First-principles data

| Formula | System | Method | Nuclear quadrupole coupling constant (NQCC) of gallium-69 [MHz] | ∫(ρ↑ − ρ↓) dV over the atom's Voronoi cell [electrons] |
|---|---|---|---|---|
| gallium(III) nitride | sodium-for-gallium substitution ($\mathrm{Na_{Ga}}$), charge -1, spin 1/2, about Cs symmetry, nucleus: Ga with 4 N at 1.94 to 1.95 Å, 3.43 Å from the atom with the most spin | DD-PBE0 on HSE06 geometries | 1.99 | -0.002 |